We ran r2SCAN+rVV10 on amorphous Si50Al29B21 oxide (remark: a learned potential made the glass; this method failed its lab check; its conductivities tend to be low) and found that its harmonic Allen-Feldman heat conductivity at 300 K is 0.800 W/(m K) and its thermal diffusivity at 300 K is 0.455 mm²/s.
We ran r2SCAN+rVV10 on amorphous Si91B9 oxynitride with 85% N (remark: a learned potential made the glass) and found that its Born effective charge averaged over B atoms is 2.02 e, its Born effective charge averaged over N atoms is -2.38 e, its Born effective charge averaged over O atoms is -2.01 e and its Born effective charge averaged over Si atoms is 3.30 e.
We ran r2SCAN+rVV10 on glassy Zr0.58La0.3Si0.12O1.85 (remark: a learned potential made the glass; this method failed its lab check; its conductivities tend to be low) and found that its thermal conductivity (Allen-Feldman, 600 K) is 0.945 W/(m K).
When glassy Al0.56Zr0.39Hf0.05O1.72 is calculated with r2SCAN+rVV10 (remark: a learned potential made the glass; this method failed its lab check; its conductivities tend to be low), the thermal conductivity (Allen-Feldman, 600 K) is 1.28 W/(m K).
When glassy silicon aluminum oxynitride (Al/(Si+Al) = 0.3, N/(N+O) = 0.17) is calculated with a learned potential, the mass per unit volume is 2.523 g/cm³, the total atomic number density is 75.480 atoms/nm³ and the mean coordination number (CN) of cations is 4.061.
When glassy Si0.52La0.35Al0.13O1.76 is calculated with r2SCAN+rVV10 (remark: a learned potential made the glass), the glass-limit thermal conductivity at 300 K from Cahill's formula is 0.91 W/(m K), the high-temperature amorphous limit of thermal conductivity (Cahill–Pohl) is 1.0 W/(m K), the longitudinal acoustic velocity is 5.09 km s⁻¹ and the shear-wave velocity VS is 2.72 km s⁻¹.
We ran r2SCAN+rVV10 on glassy silicon yttrium oxynitride (Y/(Si+Y) = 0.1, N/(N+O) = 0.48) (remark: a learned potential made the glass) and found that its Born effective charge averaged over N atoms is -2.26 e, its Born effective charge averaged over O atoms is -1.92 e, its Born effective charge averaged over Si atoms is 3.23 e and its Born effective charge averaged over Y atoms is 3.56 e.
We ran r2SCAN+rVV10 on glassy Al0.51Ca0.49O1.255 (remark: a learned potential made the glass) and found that its mass per unit volume is 2.93 g/cm³.
When amorphous Hf62Ta22Si16 oxide is calculated with r2SCAN+rVV10 (remark: a learned potential made the glass), the dielectric constant (electronic part) is 4.04 and the static relative permittivity is 17.1.
We ran r2SCAN meta-GGA on amorphous Y66Ti23Si11 oxide (remark: a learned potential made the glass) and found that its static relative permittivity is 18.864.
We ran r2SCAN+rVV10 on 25.8B2O3·50.3SiO2·23.9TiO2 glass (remark: a learned potential made the glass) and found that its harmonic phonon specific heat at 100 K is 0.292 kJ/(kg K), its harmonic phonon specific heat at 150 K is 0.438 kJ/(kg K), its harmonic phonon specific heat at 200 K is 0.562 kJ/(kg K), its harmonic phonon specific heat at 250 K is 0.668 kJ/(kg K), its harmonic phonon specific heat at 300 K is 0.759 kJ/(kg K) and its harmonic phonon specific heat at 400 K is 0.900 kJ/(kg K).
When glassy hafnium magnesium oxynitride (Mg/(Hf+Mg) = 0.16, N/(N+O) = 0.49) is calculated with r2SCAN+rVV10 (remark: a learned potential made the glass), the harmonic phonon specific heat at 500 K is 0.313 kJ/(kg K) and the harmonic phonon specific heat at 600 K is 0.324 kJ/(kg K).